First-principles data

| formula | space group | theory | remark | result |
|---|---|---|---|---|
| Be$_{3}$AlTi$_{4}$N$_{7}$ | P3m1 | PBEsol | - | formation enthalpy -1.55 eV/atom |
| ZnGaNOF$_{6}$ | Pnma | r2SCAN+rVV10 | - | volume per atom 12.4 Å³ per atom |
| K4BaU3O12 | Fmm2 | r2SCAN+rVV10 | - | B$_{0}$ 72 GPa |
| Ti$_{2}$AlC | P6$_{3}$/mmc | r2SCAN | - | volume per atom 13.9 Å³ per atom |
| Mg$_{2}$Si$_{5}$O$_{12}$ | I222 | r2SCAN | without LO-TO splitting | ω$_{max}$(Γ) 1173 cm-1 |
| VW$_{6}$O$_{12}$ | R-3 | r2SCAN | - | total magnetic moment per atom 0.00 μB per atom |
| YAlB4 | Pbam | r2SCAN+rVV10 | - | modulus of rigidity (G) 160 GPa; Young modulus 373 GPa |
| Sc2Ta2C3N | R-3m | r2SCAN | - | modulus of rigidity (G) 198 GPa; Young modulus 473 GPa |
| Mg$_{2}$ZnSbAs | P3m1 | r2SCAN | - | volume per atom 22.2 Å³ per atom |
| Sc2IrO6 | P42/mnm | r2SCAN | without scattering by spins | lattice contribution to the thermal conductivity along a at 300 K (Boltzmann transport, r2SCAN functional) 13.27 W/m·K; component of the lattice thermal conductivity tensor along b at 300 K (DFT-r2SCAN, BTE) 13.27 W/m·K; lattice thermal conductivity κ$_{L}$ in the c direction at 300 K from the phonon BTE with the r2SCAN functional 14.12 W/m·K; r2SCAN-BTE orientationally averaged lattice thermal conductivity at 300 K in the isotopically pure limit 13.57 W/m·K; LTC in the direction of easiest heat flow at 300 K from the phonon Boltzmann equation at the r2SCAN level 14.12 W/m·K |
| Si$_{2}$CS$_{2}$ | I-4m2 | HSE06 | - | volume per atom 18.6 Å³ per atom |
| Cu13Mg6Co3InSb3O26 | R3 | r2SCAN+U | - | total magnetic moment per atom 0.00 μB per atom |